{"formula": "Rb2TiTe3O12", "sg": "R-3m", "xc": "HSE06", "calculated band gap [eV]": 3.41}
{"formula": "cubic Mg₆MnO₈ (magnesium manganese oxide)", "sg": "No. 225", "case": "(100) surface", "xc": "the study of adsorption in HSE06+D4 (starting from r2SCAN's structures)", "adsorption energy of OH by HSE06+D4 [eV]": -0.73}
{"formula": "kesterite-type Cu₂ZnGeTe₄", "case": "Hᵢ", "xc": "r2SCAN, against HSE06's band edges", "defect's donor level, below the conduction-band bottom [eV]": 0.10, "defect's deepest level, from the nearer band edge [eV]": 0.10, "defect's acceptor level, above the valence-band top [eV]": 0.44, "formation energy of interstitial H⁺ at the valence-band top [eV]": 1.46}
{"formula": "orthorhombic CeRhZn₂ intermetallic", "sg": "No. 63", "case": "(110) surface", "xc": "r2SCAN", "work function [eV]": 2.26}
{"formula": "tetragonal TiVN₂ (titanium vanadium nitride)", "sg": "No. 123", "xc": "r2SCAN", "net moment [μB/atom]": 0.00}
{"formula": "Ba12Ru3WO28", "sg": "P-1", "xc": "r2SCAN", "calculated band gap [eV]": 0.16}
{"formula": "triclinic Mg₁₆Sn₈Ge₈BiP₃₁", "sg": "No. 1", "xc": "r2SCANh", "calculated band gap with spin-orbit coupling [eV]": 2.00, "density [g/cm³]": 3.38, "energy above competing phases [meV/atom]": 23}
{"formula": "KInO2", "sg": "R-3m", "case": "gap: HSE06, wavelength: 589, thickness: 500", "xc": "r2SCAN with independent particles and HSE06's gap, at 589 nm", "refractive index at 589 nm, if that lies below the direct gap": 1.90, "birefringence at 589 nm, if that lies below the direct gap": 0.081}
{"formula": "TbCu3Te3", "sg": "R-3", "xc": "r2SCAN", "energy of formation [eV/atom]": -0.61}
{"formula": "monoclinic Ag(NO₃)₂", "sg": "No. 15", "xc": "HSE06", "calculated least direct gap [eV]": 1.54}
{"formula": "MgCdSe2", "sg": "P-4m2", "xc": "G₀W₀@r2SCAN (with r2SCAN's spin-orbit coupling added)", "calculated least direct gap by G0W0 with spin-orbit coupling [eV]": 2.91, "calculated excess of the least direct gap over the band gap by G0W0 with spin-orbit coupling [eV]": 0.00}
{"formula": "orthorhombic ordered Hg₀.₂₅Zn₀.₇₅Se", "sg": "No. 31", "case": "(120) surface", "xc": "r2SCAN+rVV10", "surface energy [J/m2]": 0.42}